Task: estimate the the study of adsorption in HSE06 (starting from r2SCAN's structures) result for IrPd11Au4Sn12Sb4(1 0 0) surface [Cm].
Answer: adsorption energy of H by HSE06 -0.43 eV

Q: What does r²SCAN give for Ta6W5Hg2(0 0 1) surface [I4/mmm]?
A: The surface energy is 0.6 J/m2.